Crystal  Symmetry  Case  Method  Remark  E<sub>em</sub>^vert (h⁺ capture, initial q = -2) [eV]  Vertical hole photoionization energy of the defect in charge state -1 [eV]
monoclinic HfO2  P21/c  C on O's site, on the O site with 4 Hf neighbours at a mean 2.20 Å, net spin 1 μB at charge -1 and 0 μB at charge -2  HSE06  one charge is never the lowest (negative U); the host also self-traps holes; such energies were too low in their lab check  2.02  3.97